## MgGa3Te4 (P-3m1)
r2SCAN results
ρ_calc: 5.12 g/cc
energy above the lowest-energy combination of other phases: 54 meV/atom
cohesive energy (E_coh): 2.96 eV/atom

## AcCoO3 (Imma)
r2SCAN+U results
ρ_calc: 9.19 g/cc
energy above the lowest-energy combination of other phases: -64 meV/atom
DOS at the Fermi level: 0.11 per eV per atom

## Hf6Nb43Ge23 (Pm)
r2SCAN results
ρ_calc: 8.90 g/cc
energy above the lowest-energy combination of other phases: 26 meV/atom
cohesive energy (E_coh): 6.12 eV/atom
DOS at the Fermi level: 0.36 per eV per atom

## Mg7Nb18O36 (Pm)
r2SCAN results
ρ_calc: 5.68 g/cc
energy above the lowest-energy combination of other phases: 60 meV/atom
cohesive energy (E_coh): 6.47 eV/atom
DOS at the Fermi level: 0.17 per eV per atom

## Ta24Os5Ir3 (Im-3)
r2SCAN results
ρ_calc: 18.00 g/cc
cohesive energy (E_coh): 8.29 eV/atom
DOS at the Fermi level: 0.538 per eV per atom

## pyrochlore Er2V2O7
HSE06 results
ρ_calc: 7.49 g/cc
energy above the lowest-energy combination of other phases: 44 meV/atom

## ordered Sb2Se2.625S0.375 (P-1)
r2SCAN+rVV10 results
ρ_calc: 5.58 g/cc
energy above the lowest-energy combination of other phases: 2 meV/atom
cohesive energy (E_coh): 3.06 eV/atom

## AcAsS (C2/m)
r2SCAN results
ρ_calc: 6.93 g/cc
energy above the lowest-energy combination of other phases: -86 meV/atom
cohesive energy (E_coh): 5.02 eV/atom

## CrGe2 (I4/mcm)
r2SCAN results
ρ_calc: 7.00 g/cc
energy above the lowest-energy combination of other phases: 115 meV/atom
cohesive energy (E_coh): 3.64 eV/atom
DOS at the Fermi level: 0.27 per eV per atom

## K6FeSi8 (P-1)
r2SCAN results
ρ_calc: 1.87 g/cc
energy above the lowest-energy combination of other phases: 134 meV/atom
cohesive energy (E_coh): 3.18 eV/atom

## V6IrSn (Pm-3)
r2SCAN results
ρ_calc: 9.02 g/cc
energy above the lowest-energy combination of other phases: 68 meV/atom
cohesive energy (E_coh): 5.09 eV/atom
DOS at the Fermi level: 0.90 per eV per atom

## ZnIn2SnSb4 (I-42m)
r2SCAN+rVV10 results
ρ_calc: 5.69 g/cc
energy above the lowest-energy combination of other phases: 5 meV/atom
cohesive energy (E_coh): 2.84 eV/atom

## Mg4Ga2N (I4_1/amd)
r2SCAN results
ρ_calc: 3.69 g/cc
energy above the lowest-energy combination of other phases: -2 meV/atom
cohesive energy (E_coh): 2.91 eV/atom
DOS at the Fermi level: 0.11 per eV per atom

## FeBe (P4/mmm)
r2SCAN results
ρ_calc: 5.62 g/cc
energy above the lowest-energy combination of other phases: 78 meV/atom
cohesive energy (E_coh): 4.33 eV/atom
DOS at the Fermi level: 0.40 per eV per atom

## SrNiO2 (Cmcm)
r2SCAN results
ρ_calc: 5.36 g/cc
cohesive energy (E_coh): 5.08 eV/atom

## MgSc2HfTe6 (P-31m)
r2SCAN+rVV10 results
ρ_calc: 5.97 g/cc
energy above the lowest-energy combination of other phases: 23 meV/atom
cohesive energy (E_coh): 4.39 eV/atom